First-principles data

| compound | symmetry | system | method | result |
|---|---|---|---|---|
| Al20Si4P15 | I-4m2 | - | r2SCAN meta-GGA | calculated band gap Eg 0.0 eV |
| TaNb2Mo3 | P-3m1 | spin-orbit: if heavy | the bands' velocities (r2SCAN, with PBEsol's spin-orbit correction) | r²SCAN intraband plasma frequency with spin-orbit coupling correction, if any 7.48 eV |
| GeSbSe | Pnna | carriers: electrons | HSE06 with spin-orbit coupling where it matters, over all directions | me* 0.35 mₑ |
| La2RuN3 | C2/c | - | r2SCAN+rVV10, with independent particles | film extinction coefficient at 248 nm 1.52; optical constant n of the film at a wavelength of 248 nm 2.26 |
| TlNbO2Cl2 | Amm2 | - | DD-RSH-CAM with spin-orbit coupling | calculated difference between the lowest direct and fundamental band gaps (E_dir − Eg) in DD-RSH-CAM 0.16 eV |
| Hf3TaBe4Ge4 | P-6m2 | - | r2SCAN meta-GGA | ΔEf -0.5 eV atom⁻¹ |
| Sc5AsTe5 | C2/m | - | the Boltzmann equation for a metal (r2SCAN, scaled by Ziman's formula, with PBEsol's spin-orbit correction) | phonon-limited resistivity at 77 K from the Ziman formula (r2SCAN, including any spin-orbit correction) 6.37 uOhm cm |
| TmAgTe2 | P-421m | carriers: holes | PBEsol, with HSE06's band energies | acoustic scattering fraction of the p-type resistivity ρac/ρ (nearest 5%) 5 %; hole density-of-states effective mass (HSE06 bands) 0.40 mₑ |
| Cu3Si | Pmmn | (101) surface | r2SCAN meta-GGA | specific surface energy 1.3 J/m^2 |
| PbBrF | Pnma | - | revTPSS | crystal density 7.24 g/cm3 |
| PtSnO4 | I4_1md | - | HSE06 hybrid DFT | calculated band gap Eg 2.6 eV |
| RhSiSe | P2_1/c | - | QSGW | calculated band gap Eg 1.1 eV |